When IrRh₂ (P-3m1) is calculated with DFT (r2SCAN), the Fermi-level density of states g(E_F) in the presence of SOC is 1.06 per eV per atom and the cohesive energy per atom with spin-orbit coupling (SOC) is 5.66 eV/atom.